First-principles data

SrP(10-10)/ScAlN2(010) [wurtzite (10-10)] junction by r2SCAN+rVV10 with HSE06 band edges → valence band offset ΔE_v (positive if lower in ScAlN2) 1.51 eV, conduction band offset ΔE_c (positive if lower in ScAlN2) -1.57 eV
Ga-doped TiSi(111)/Si(001) interface (Ga on Si site), 1.12×10¹⁴ per cm² by HSE06 (remark: an idealized interface; the same calculation in r2SCAN failed its lab check) → ΔΦ_Bn (doped − undoped) 0.03 eV
magnesium oxide (100) covered by palladium(100) by r2SCAN+rVV10 → shortest film–substrate distance 2.29 Å, interface dipole potential step ΔV 1.62 eV
P63/mmc Ru(0001) on P4/mmm CoPt(101) by r2SCAN+rVV10 → work of separation (WoS) 4.96 J m⁻², shortest film–substrate distance 2.64 Å, junction contact potential 0.07 eV
TiPt3/boron phosphide (001) Schottky contact by r2SCAN with HSE06 band edges (remark: this method failed its lab check) → electron Schottky barrier 1.19 eV, hole Schottky barrier 0.76 eV
silicon carbide (110) (F-43m) covered by Bi2Te2Se(0001) by r2SCAN+rVV10 → work of separation (WoS) 0.50 J m⁻², shortest film–substrate distance 2.17 Å, interface dipole potential step ΔV -0.79 eV
lithium peroxide (11-20) covered by aluminum phosphide (110) by r2SCAN+rVV10 → work of separation (WoS) 2.93 J m⁻², shortest film–substrate distance 1.64 Å, interface dipole potential step ΔV 1.95 eV
silver indium sulfide (103)/silver gallium sulfide (103) junction by HSE06 (remark: not checked against measurements) → valence band offset ΔE_v (positive if lower in AgGaS2) 0.03 eV, conduction band offset ΔE_c (positive if lower in AgGaS2) -0.79 eV